DFT results

| formula | case | theory | remark | IIR per cell (E ⊥ surface) [km/mol] |
|---|---|---|---|---|
| Si(001)-2×1 with adsorbed H on all spectator sites | band of the bend of SiH bonded to two Si (the higher in wavenumber of 2 such; one mode per cell) at the reacting site after the step Cl* + H* → HCl(g) (with both atoms from the first of two neighbouring top atoms that aren't dimerised (SiH-Cl and SiH-H); each site atom also has an outer H), 2.4 nm² supercell | rev-vdW-DF2 | not checked against measurements; the product may have lower forms | 0.0 |
| α-cristobalite SiO2(101) surface with 4.9 single silanol groups per nm² | band of the bend of OH bonded to Ru and Si (one mode per cell) at the reacting site after the step O-H* + Ru(EtCp)(dmpd) → O-Ru(EtCp)* + Hdmpd (dmpd = 2,4-dimethylpentadienyl), 1.6 nm² supercell | rev-vdW-DF2 | not checked against measurements; the product may have lower forms | 0.9 |